At the r2SCAN+SOC level, PaLi7O6 (P1, no. 1) shows a valence-band spin-splitting energy of 18 meV, a spin-splitting parameter α of the valence band of 0.14 eV Å and an energy separation of the spin-split conduction bands of 10 meV.